* the reaction AlH3(N(CH3)3)* → AlH2(N(CH3)3)* + H* on Al/Ni-terminated NiAl(110) precovered with 12.8 Al per nm², 0.94 nm² cell: r2SCAN+rVV10//rev-vdW-DF2 (remark: the same calculation in rev-vdW-DF2 missed its lab check on clean surfaces' barriers) activation barrier from the adsorbed reactant 0.12 eV, energy of the transition state relative to the gas-phase reactant -1.11 eV, energy of the transition state less that on the clean surface, both relative to the gas 1.14 eV
* elementary step CH3NH* → CH3* + NH* on Si-terminated IrSi(011) (b < a < c setting): rev-vdW-DF2 (remark: this method missed its lab check) activation barrier from the adsorbed reactant 2.68 eV
* H2O* → OH* + H* on Ru(10-15) precovered with 8.9 O/nm², slab cell with a surface area of 1.35 nm²: RPBE//rev-vdW-DF2 (remark: the layer rearranges into a higher form than its reference, and a lower one may exist; the search may have missed a lower arrangement of the layer) activation barrier from the adsorbed reactant 1.60 eV, reverse activation barrier from the separately adsorbed products 0.99 eV, energy of the transition state relative to the gas-phase reactant 1.16 eV, energy of the transition state less that on the clean surface, both relative to the gas 0.87 eV
* *CHC → *C2 + *H on RuAl(100) (Al-terminated): rev-vdW-DF2 (remark: this method missed its lab check) activation barrier from the adsorbed reactant 0.69 eV
* decomposition of surface-bound HCOOH to surface-bound CHOH and O on Rh(111) with 9.9 coadsorbed CO per nm², slab cell with a surface area of 1.01 nm²: RPBE//rev-vdW-DF2 (remark: the barrier may be too high, as the path starts above the reactants' lowest state; the reactant is unbound in this method, so this means little) activation barrier from the adsorbed reactant 2.38 eV
* surface reaction CHCHCHCHCHO_ads → CHCHCHCHCO_ads + H_ads on single-crystal Co(0001): r2SCAN+rVV10//rev-vdW-DF2 (remark: the same calculation in rev-vdW-DF2 missed its lab check; its magnetic state may differ from rev-vdW-DF2's) activation barrier from the adsorbed reactant 0.42 eV
* reaction NH* → H* + N* on Si-terminated ZrSi2(021) (axes c < a < b): optB88-vdW//rev-vdW-DF2 (remark: the same calculation in rev-vdW-DF2 missed its lab check) activation barrier from the adsorbed reactant 1.45 eV
* *AlHI2 → *AlHI + *I on Al3Ti(110) (Al-terminated): RPBE//rev-vdW-DF2 activation barrier from the adsorbed reactant 0.24 eV, energy of the transition state relative to the gas-phase reactant -1.28 eV
* formation of Ta(HF)NF4* from Ta(NH)F5* on the N-terminated (10-11) facet of ε-phase TaN: optB88-vdW//rev-vdW-DF2 (remark: the same calculation in rev-vdW-DF2 missed its lab check; a lower path, on which other bonds change too, may exist; the barrier may be far too high, as the path may not begin at the reactant's lowest pose; only an estimate, as no saddle converged) activation barrier from the adsorbed reactant 2.16 eV
* the reaction tmeda* → CH3N(CH3)CH2CHN(CH3)CH3* + H* on Si-terminated CoSi2(111), tmeda: tetramethylethylenediamine: RPBE//rev-vdW-DF2 activation barrier from the adsorbed reactant 1.21 eV, energy of the transition state relative to the gas-phase reactant 1.26 eV
* the reaction CHCHCHCCH* → CHCCHCHC* + H* on Si-terminated NbSi2(10-12): r2SCAN+rVV10//rev-vdW-DF2 (remark: the same calculation in rev-vdW-DF2 missed its lab check) activation barrier from the adsorbed reactant 0.91 eV
* CF* → C* + F* on Mo(110): rev-vdW-DF2 (remark: this method missed its lab check) activation barrier from the adsorbed reactant 0.64 eV
* reaction Al(acac)(CH3)* → Al(CH3)* + acac* on Cu(111), acac: acetylacetonate: r2SCAN+rVV10//rev-vdW-DF2 (remark: the same calculation in rev-vdW-DF2 missed its lab check) activation barrier from the adsorbed reactant 1.86 eV
* the reaction HI* → H* + I* on Mo/N-terminated β-Mo2N(001): optB88-vdW//rev-vdW-DF2 (remark: the same calculation in rev-vdW-DF2 missed its lab check) activation barrier from the adsorbed reactant 0.14 eV, energy of the transition state relative to the gas-phase reactant -0.68 eV
* conversion of the SiHOC(CH3)(CHC(CH3)(O)) adsorbate to acetylacetonate and SiH adspecies at the Si-terminated (011) surface of the MnP-type phase of RhSi (unit cell with b < a < c), acac: acetylacetonate: rev-vdW-DF2 (remark: this method missed its lab check) activation barrier from the adsorbed reactant 1.43 eV
* reaction CHNH* → CH* + NH* on Mo/Si-terminated tetragonal MoSi2(110): optB88-vdW//rev-vdW-DF2 (remark: the same calculation in rev-vdW-DF2 missed its lab check) activation barrier from the adsorbed reactant 1.15 eV
* splitting of (CH3)2NNH2* into co-products N(CH3)2* and NH2* on the (111) face of iridium: rev-vdW-DF2 (remark: this method missed its lab check) activation barrier from the adsorbed reactant 0.20 eV, energy of the transition state relative to the gas-phase reactant -1.65 eV
* reaction Si(CH3)3(N(CH3)2)* → Si(CH3)2(N(CH3)2)* + CH3* on W(110): rev-vdW-DF2 (remark: this method missed its lab check) activation barrier from the adsorbed reactant 0.57 eV, energy of the transition state relative to the gas-phase reactant -0.56 eV
* step NiO(L)* → Ni(L)* + O* on Ni(111) (L = N,N'-dimethylacetamidinate), Me-amd: N,N'-dimethylacetamidinate: RPBE//rev-vdW-DF2 activation barrier from the adsorbed reactant 0.08 eV
* elementary step CH2OH* + * → CH2* + OH* on tetragonal WSi2(112) with Si termination: optB88-vdW//rev-vdW-DF2 (remark: the same calculation in rev-vdW-DF2 missed its lab check) activation barrier from the adsorbed reactant 0.88 eV
* SiICH2CHCH2(ads) → CH2CHCH2(ads) + SiI(ads) on δ-Ni2Si(100) with Ni termination, axes b < a < c: optB88-vdW//rev-vdW-DF2 (remark: the same calculation in rev-vdW-DF2 missed its lab check; the saddle has no imaginary mode on a rigid slab; an earlier saddle may be higher) activation barrier from the adsorbed reactant 0.69 eV
* dissociation of adsorbed SiCl3OCH(CH3)2 into adsorbed SiCl2OCH(CH3)2 and adsorbed Cl on the Si-terminated (021) surface of C49-TiSi2 (indexed with a < c < b): r2SCAN+rVV10//rev-vdW-DF2 (remark: the same calculation in rev-vdW-DF2 missed its lab check; the saddle is mainly another motion than the bond's breaking) activation barrier from the adsorbed reactant 0.73 eV, energy of the transition state relative to the gas-phase reactant 0.18 eV
* splitting of Ta(CH3)2Cl* into Ta(CH3)Cl* and CH3* on the Al3Ta(110) surface with aluminum as the outermost layer: RPBE//rev-vdW-DF2 (remark: the saddle is mainly another motion than the bond's breaking) activation barrier from the adsorbed reactant 0.39 eV
* CHCHCCCH(ads) → CHCHCCC(ads) + H(ads) on NiSi(111) with mixed Ni/Si termination: rev-vdW-DF2 (remark: this method missed its lab check) activation barrier from the adsorbed reactant 1.98 eV